one H sitting in an O vacancy of amorphous Ga-Zn oxide having Ga:Zn = 2:1 (n = 24 electron-trap sites, E<sub>F</sub> = E<sub>CBM</sub>) was studied in HSE (remark: a learned potential made the glass; not checked against measurements), where its fraction of sites where charge state +1 has the lowest formation energy equals 83 % and its fraction of sites where charge state -1 has the lowest formation energy equals 17 %.
the gas-phase ion-pair formation e⁻ + MoFCl2 → MoCl2⁺ + F⁻ + e⁻ was studied in PBE0-D3(BJ)//ωB97X-D3(BJ) (remark: not checked against measurements), where its thermochemical reaction threshold ΔE(0 K) equals 10.53 eV.
Within transition-state theory on rev-vdW-DF2//r²SCAN+rVV10, the reaction O-H* + SiCl4 → O-SiCl3* + HCl (first ligand exchange) on hydroxylated (101) surface of α-cristobalite SiO<sub>2</sub>, 4.9 OH nm⁻², all single silanols (surface supercell of 1.63 nm²) (remark: r2SCAN+rVV10 missed its lab check on barriers) is found to have a log₁₀ of the first-order rate constant for reaction from the adsorbed state, in s⁻¹, at 300 °C of 3.9 and a log₁₀ of the first-order rate constant for reaction from the adsorbed state, in s⁻¹, at 400 °C of 5.0.
Within r²SCAN+rVV10, Ca-doped polar orthorhombic HfO<sub>2</sub> (Pca2₁) with Ca on 9.38% of cation sites and charge-compensating vacancies on 4.69% of O sites (stress-free, Hf<sub>29</sub>Ca<sub>3</sub>O<sub>61</sub> SQS supercell, one configuration) (remark: the polar phase is strongly distorted; a more distorted form of the stress-free polar phase is lower) is found to have a theoretical density of 9.713 g/cm3 and an effective polar vibrational mode frequency of 267 cm^-1.
the gas-phase dissociation IrMeF2⁻ → IrMeF + F⁻ was studied in ωB97M-V//ωB97X-D3(BJ) (remark: not checked against measurements; a ground state's spin is unsure), where its dissociation energy D_0 equals 3.43 eV.
Within r²SCAN+rVV10, polar orthorhombic (Pca21) ZrO2 with La on 12.5% of the cation sites, Ti on 6.25% of the cation sites and compensating vacancies on 3.12% of the O sites (stress-free, one quasi-random Zr26La4Ti2O62 cell) (remark: the polar phase is strongly distorted; linear only in small fields) is found to have a mean static relative permittivity at constant strain of 37.5, an ε<sub>a</sub> at fixed strain (static, long axis) of 25.3, a static dielectric constant along b at fixed strain of 35.4 and a static dielectric constant parallel to the polarization axis c at constant strain of 51.8.
The etch step CF4(g) → CF3 (on 1 O and 1 Ti) + F (on 1 Ti) (CF4 breaking its C-F bond) on bare anatase TiO2(001) (1.28 nm² cell) was studied in r²SCAN+rVV10 (remark: not checked against measurements; a higher saddle may lie on the way; the saddle covers only a later part of the step; the saddle covers only part of the step), where its E<sub>a</sub>,rev equals 4.07 eV.
Within RPBE, a single Mo atom adsorbed on Ru(0001) (unreacted with the surface) (remark: the same calculation in r2SCAN+rVV10 missed its lab check) is found to have an energy released on adsorbing a free atom from vacuum (positive if exothermic) of 4.79 eV.